{"compound": "gaseous SnMe3(hmds)", "system": "hmds: bis(trimethylsilyl)amido", "method": "PBE0-D3(BJ)", "Sn-C distance (centre to ligand) [Å]": 2.146, "Sn-N distance (centre to ligand) [Å]": 2.069, "intrinsic atomic orbital charge on the central Sn [e]": 1.26, "Bader charge on the central Sn [e]": 1.75}
{"compound": "gaseous Sn(tBu)(NMe2)3⁺", "system": "doublet, cation of: (tert-butyl)tris(dimethylamido)tin", "method": "ωB97X-D3(BJ)", "Sn-C distance (center to ligand) [Å]": 2.138, "shortest Sn-N distance (center to ligand) [Å]": 1.974, "longest Sn-N distance (center to ligand) [Å]": 2.219, "smallest C-Sn-N angle [degrees]": 103, "largest C-Sn-N angle [degrees]": 123, "smallest N-Sn-N angle [degrees]": 95}
{"compound": "gaseous SnMeBr2", "system": "name: dibromo(methyl)tin", "method": "ωB97X-D3(BJ)", "Sn-C distance [Å]": 2.151, "Sn-Br distance (center to ligand) [Å]": 2.475, "Br-Sn-Br angle [degrees]": 106, "Br-Sn-C angle [degrees]": 106}
{"compound": "gaseous SnMe3(OSiMe3)", "system": "name: trimethyl(trimethylsiloxo)tin", "method": "ωB97X-D3(BJ)", "Sn-C distance (center to ligand) [Å]": 2.121, "Sn-O distance [Å]": 1.969, "C-Sn-C angle [degrees]": 113, "smallest C-Sn-O angle [degrees]": 104, "largest C-Sn-O angle [degrees]": 107}
{"compound": "gaseous SnMe(OMe)3", "system": "name: trimethoxo(methyl)tin", "method": "ωB97X-D3(BJ)", "Sn-C distance (center to ligand) [Å]": 2.095, "Sn-O distance (center to ligand) [Å]": 1.954, "C-Sn-O angle [degrees]": 112, "O-Sn-O angle [degrees]": 107}
{"compound": "gaseous SnMe3⁻", "system": "singlet, anion of: trimethyltin", "method": "ωB97X-D3(BJ)", "Sn-C distance (center to ligand) [Å]": 2.229, "smallest C-Sn-C angle [degrees]": 93, "largest C-Sn-C angle [degrees]": 94}
{"compound": "gaseous Sn(CF3)⁺", "system": "singlet, cation of: (trifluoromethyl)tin", "method": "ωB97X-D3(BJ)", "Sn-C distance [Å]": 2.235}
{"compound": "gaseous SnMe2Cl2", "method": "PBE0-D3(BJ)", "Sn-C distance (centre to ligand) [Å]": 2.121, "Sn-Cl distance (centre to ligand) [Å]": 2.337, "intrinsic atomic orbital charge on the central Sn [e]": 1.28, "Bader charge on the central Sn [e]": 1.80}
{"compound": "gaseous SnMeI2⁻", "system": "singlet, anion of: diiodo(methyl)tin", "method": "ωB97X-D3(BJ)", "Sn-C distance [Å]": 2.197, "Sn-I distance (center to ligand) [Å]": 2.813, "C-Sn-I angle [degrees]": 92, "I-Sn-I angle [degrees]": 98}
{"compound": "gaseous SnMe(NH2)⁻", "system": "doublet, anion of: amido(methyl)tin", "method": "ωB97X-D3(BJ)", "Sn-C distance [Å]": 2.232, "Sn-N distance [Å]": 2.142, "C-Sn-N angle [degrees]": 90}
{"compound": "gaseous SnMe2", "method": "PBE0-D3(BJ)", "Sn-C distance (centre to ligand) [Å]": 2.190, "intrinsic atomic orbital charge on the central Sn [e]": 0.64, "Bader charge on the central Sn [e]": 0.89}